compound; symmetry; system; functional; principal component of A(¹⁴N) with the smallest absolute value [MHz]; ¹⁴N principal hyperfine coupling constant (middle by magnitude) [MHz]; largest-magnitude principal value of the ¹⁴N hyperfine tensor [MHz]; core contribution to A_iso(¹⁴N) [MHz]
wurtzite aluminum nitride; P6_3mc, no. 186; pair made of a hafnium dopant on an aluminum site and a sulfur dopant on a nitrogen site, charge 0, spin 1, about C3v symmetry, nucleus: N with 3 Al at 1.84 to 1.86 Å and 1 Hf at 2.10 Å, 2.1 Å from the atom with the most spin, mean of 3 alike; HSE06 hybrid DFT; 0.94; -2.39; -2.64; -0.34
BN; F-43m; Co on B's site, charge -1, spin 3/2, about Td symmetry, nucleus: N with 4 B at 1.54 to 1.57 Å, 3.98 Å from the atom with the most spin, mean of 12 alike; HSE06 hybrid DFT; 0.85; 0.87; 1.44; -0.10